First-principles data

PBE+D3(BJ) gives an atomically thin sheet of SnSe2 (two layers, parallel, Se over a deeper Se) a CBM depth below vacuum of 5.3 eV.